Calculated properties

Ba₂Mo₂O₄(OH)F₇ (space group P1) was studied in HSE06, where its computed band gap equals 5.17 eV.